DFT results

[r2SCAN+U] Sr4MoO6 [C2/c], (11-1) surface, ending in Sr2O2 over Sr: tensile surface stress τ averaged over in-plane directions = -0.2 N/m
[HSE06 hybrid DFT] CuAu-I ordered In0.5Ga0.5As [P-4m2], (Sn_In + H_i) complex, compositionally ordered alloy: E_bind for EF at the VBM (energy released on pairing) = -0.28 eV, E_bind for EF at midgap (energy released on pairing) = -0.28 eV, E_bind for EF at the CBM (energy released on pairing) = -0.01 eV, E_bind for neutral defects (energy released on pairing) = -0.01 eV
[DD-RSH-CAM] ordered Ga1.5Al0.5O3 [P-1], V_O, 2i position, fractional coordinates 0.23, 0.33, 0.39 (remark: further charges may be stable): (+2/0) charge transition level above the VBM = 4.18 eV, (+2/0) charge transition level below the CBM = 2.11 eV
[r2SCAN meta-GGA] pyrite-type copper ditelluride (210) surface, half a layer of Cu termination above 2 Te: out-of-plane displacement of outer copper atoms (positive away from the slab centre) = -2.04 angstrom